Simulation summary

compound	space group	method	result
As2CaSnZn	No. 36	r2SCAN	ΔEf -0.6 eV atom⁻¹
Cs3Tl(SeO3)2	P-3m1	r2SCAN	average volume per atom 24 Å3/atom
CaMgPBr	R-3m	r2SCAN+rVV10 shifted to the HSE06 gap	long-wavelength index of refraction 2.24; ε_inf 5.03; index of refraction at 589 nm 2.37; long-wavelength birefringence 0.025; Δn(589 nm) 0.043; Abbe number 13
AgK3O9Pu2	No. 164	r2SCAN+U	ΔE_hull 74 meV per atom; D_calc 6.25 g/cc